reconstructed a-Si$_{3}$N$_{4}$ surface with NH$_{2}$ and NH groups, further modified with 5.2 HF per nm², recoil ejection of SiF(NH2)2 from the surface, kick along the outward normal to the group SiF(NH2)2 as a whole, which has 1 Si-N bond to the surface and whose Si lies 1.87 Å below the highest atom, 1.16 nm² cell at 0 K, one trajectory after a recoil of 11.61 eV by r2SCAN molecular dynamics (remark: a learned potential made the glass) → maximum retarding force on the recoiling SiF(NH$_{2}$)$_{2}$ fragment 4.53 eV/Å, distance risen by the SiF(NH$_{2}$)$_{2}$ when the restoring force peaks 0.820 angstrom, ejection angle from the surface normal as the SiF(NH$_{2}$)$_{2}$ clears the surface 20 deg, in-plane translational energy of SiF(NH$_{2}$)$_{2}$ on leaving the surface 0.14 eV, kinetic part of the SiF(NH$_{2}$)$_{2}$ rovibrational energy at escape 0.57 eV, kinetic energy in the slab upon escape of the SiF(NH$_{2}$)$_{2}$ species 0.99 eV